Calculated properties

Crystal  Symmetry  Functional  Result
monoclinic ZnWO4  -  r2SCAN  number of 3d electrons per zinc atom in filled states 9.9; mean energy of the filled zinc 3d states measured from the valence band edge -4.03 eV; number of 5d electrons per tungsten atom in filled states 3.0; mean energy of the filled tungsten 5d states measured from the valence band edge -4.22 eV; number of 2p electrons per oxygen atom in filled states 4.9; mean energy of the filled oxygen 2p states measured from the valence band edge -2.69 eV
Na2OsBr6  P21/c  r2SCAN+rVV10  number of 5d electrons per osmium atom in filled states 6.3; mean energy of the filled osmium 5d states measured from the valence band edge -3.18 eV; number of 4p electrons per bromine atom in filled states 5.4; mean energy of the filled bromine 4p states measured from the valence band edge -2.75 eV
BaMg2Ag  R3m  r2SCAN  number of 5p electrons per barium atom in filled states 6.0; normalized first moment of the occupied Ba 5p projected density of states about EF -14.35 eV; number of 4d electrons per silver atom in filled states 9.9; normalized first moment of the occupied Ag 4d projected density of states about EF -5.06 eV
Tl6MoO12  R-3  r2SCAN  number of 6s electrons per thallium atom in filled states 0.8; mean energy of the filled thallium 6s states measured from the valence band edge -5.12 eV; number of 6p electrons per thallium atom in filled states 0.7; mean energy of the filled thallium 6p states measured from the valence band edge -2.85 eV; number of 4d electrons per molybdenum atom in filled states 3.3; mean energy of the filled molybdenum 4d states measured from the valence band edge -3.81 eV
La2PtAl3  P63/mmc  r2SCAN  number of 3p electrons per aluminum atom in filled states 2.1; normalized first moment of the occupied Al 3p projected density of states about EF -2.74 eV
GdCu3(OH)6Cl3  P-3m1  r2SCAN+U  number of 5d electrons per gadolinium atom in filled states 1.1; mean energy of the filled gadolinium 5d states measured from the valence band edge -3.50 eV; number of 4f electrons per gadolinium atom in filled states 7.1; mean energy of the filled gadolinium 4f states measured from the valence band edge -2.94 eV; number of 3d electrons per copper atom in filled states 9.2; mean energy of the filled copper 3d states measured from the valence band edge -3.14 eV
ZrRh3In2  Cmmm  r2SCAN  number of 4d electrons per zirconium atom in filled states 2.8; normalized first moment of the occupied Zr 4d projected density of states about EF -3.23 eV; number of 4d electrons per rhodium atom in filled states 8.4; normalized first moment of the occupied Rh 4d projected density of states about EF -2.81 eV; number of 5s electrons per indium atom in filled states 1.0; normalized first moment of the occupied In 5s projected density of states about EF -6.94 eV
Ba2SrPt  Pnna  r2SCAN  number of 5p electrons per barium atom in filled states 6.0; normalized first moment of the occupied Ba 5p projected density of states about EF -14.41 eV; number of 5d electrons per platinum atom in filled states 9.5; normalized first moment of the occupied Pt 5d projected density of states about EF -3.10 eV
PaSc2Os3  P-3m1  r2SCAN  number of 5d electrons per osmium atom in filled states 7.0; normalized first moment of the occupied Os 5d projected density of states about EF -2.55 eV
LaNi2GaGe  P4/nmm  r2SCAN  number of 4p electrons per germanium atom in filled states 3.1; normalized first moment of the occupied Ge 4p projected density of states about EF -3.11 eV
NbRhIrZn  I-4m2  r2SCAN  number of 3d electrons per zinc atom in filled states 9.9; normalized first moment of the occupied Zn 3d projected density of states about EF -7.43 eV
Sc2MgCo2  Immm  r2SCAN  number of 3d electrons per scandium atom in filled states 2.0; normalized first moment of the occupied Sc 3d projected density of states about EF -1.70 eV; number of 3d electrons per cobalt atom in filled states 8.0; normalized first moment of the occupied Co 3d projected density of states about EF -1.78 eV